DFT results

compound  symmetry  case  theory  remark  highest phonon wavenumber at q = 0 (without LO–TO splitting) [cm-1]
Hg$_3$Zn$_5$S$_5$Se$_3$  P3m1  ε$_{biax}$ = +2.4% in the (0001) plane, all other strains zero  Stillinger-Weber (force field)  without LO-TO splitting  425